Compound & Symmetry & observed & Theory & Remark & Computed band gap [eV] \\
\hline
K3LiMg2Cl8 & P-3m1 & - & HSE06 & - & 6.31 \\
Sn$_{2}$TeSe$_{2}$ & R$\bar{3}$m & - & HSE06 & - & 0.00 \\
KVO$_{2}$(SO$_{4}$)·H$_{2}$O & P2$_{1}$2$_{1}$2$_{1}$ & - & HSE06 & - & 3.08 \\
Na$_{2}$TcBr$_{6}$ & P2$_{1}$/c & - & HSE06 & - & 2.73 \\
YbO2 & C2/m & - & HSE06 & - & 4.46 \\
CaZnSnO4 & Imma & - & r²SCAN & - & 2.24 \\
potassium metaantimonate & R$\bar{3}$ & - & GW (G₀W₀@r2SCAN) & - & 5.58 \\
AuScSnSe$_{3}$ & Pnma & - & HSE06 & - & 0.28 \\
ordered Ga$_{0.25}$Al$_{0.75}$As & P$\bar{4}$3m & Ga0.25Al0.75As (alloy, F-43m): band gap = 2.0 eV (300 K, indirect, Schottky barrier photoresponse) & HSE06 & - & 1.90 \\
K$_{3}$Mn(AsO$_{4}$)$_{2}$ & C2/m & - & HSE06 & - & 2.99 \\
HoNiGe$_{2}$ & Cmcm & - & r²SCAN & 4f levels left out & 0.00 \\
Y(SeO$_{3}$)Cl & Pnma & - & HSE06 & - & 6.02 \\
Ca$_{2}$Ni$_{4}$SbAs$_{3}$ & P$\bar{4}$m2 & - & HSE06 & - & 0.00 \\
BiSb & Pmma & - & HSE06 & - & 0.00 \\
SrYAgS$_{3}$ & Pnma & - & HSE06 & - & 2.67 \\
PbBiO2(NO3) & Cm & - & HSE06 & - & 3.23 \\
CeTc4P2 & Cmmm & - & r²SCAN & - & 0.00 \\
NiPt$_{14}$Sb & Cmmm & - & r²SCAN & - & 0.00 \\
RbPaTiO5 & C2/c & - & HSE06 & - & 5.14 \\
BaZn$_{2}$(AsO$_{4}$)$_{2}$ & R$\bar{3}$ & - & HSE06 & - & 4.79 \\
TlMnF$_{4}$·H$_{2}$O & C2/c & - & r2SCAN+U & - & 1.91 \\
GaMo$_{3}$S$_{6}$ & Imm2 & - & HSE06 & - & 1.71 \\
NaLiGeF6 & P312 & - & HSE06 & - & 8.89 \\
C$_{2}$H$_{16}$N$_{4}$O$_{18}$P$_{2}$U$_{2}$ & P$\bar{1}$ & - & HSE06 & - & 4.72 \\